First-principles data

[r2SCAN] ZrTi2Ru (No. 71): CIELAB lightness = 81, a* coordinate in CIELAB color space = -2, CIE b* = 2, chroma C* = 3
[r2SCAN] Hf2NbSn (No. 123): CIELAB lightness = 77, a* coordinate in CIELAB color space = -1, CIE b* = 1, chroma C* = 1
[r2SCAN] ScRu2SiC (Cmcm): CIELAB lightness = 76, a* coordinate in CIELAB color space = 1, CIE b* = 4, chroma C* = 4
[r2SCAN] VCrCoSi (No. 216): CIELAB lightness = 78, a* coordinate in CIELAB color space = 1, CIE b* = -13, chroma C* = 13
[r2SCAN] MgZr2Al (No. 123): CIELAB lightness = 78, a* coordinate in CIELAB color space = 3, CIE b* = -1, chroma C* = 3
[r2SCAN] Mg2Au5 (No. 15): CIELAB lightness = 91, a* coordinate in CIELAB color space = -1, CIE b* = 10, chroma C* = 10
[r2SCAN] Ca5LaPd6 (No. 65): CIELAB lightness = 82, a* coordinate in CIELAB color space = 1, CIE b* = 17, chroma C* = 17
[r2SCAN] Ni3Ir (I4/mmm): CIELAB lightness = 86, a* coordinate in CIELAB color space = 0.00, CIE b* = 2, chroma C* = 2
[r2SCAN] ScNiRhGe3 (No. 139): CIELAB lightness = 78, a* coordinate in CIELAB color space = 0.00, CIE b* = 2, chroma C* = 2
[r2SCAN] Fe2Ni3 (No. 12): CIELAB lightness = 84, a* coordinate in CIELAB color space = 0.00, CIE b* = 2, chroma C* = 2
[r2SCAN+U] CaCr4O8 (No. 166): CIELAB lightness = 37, a* coordinate in CIELAB color space = 3, CIE b* = -8, chroma C* = 9
[r2SCAN] TiZn15 (P-6m2): CIELAB lightness = 88, a* coordinate in CIELAB color space = -1, CIE b* = 0.00, chroma C* = 1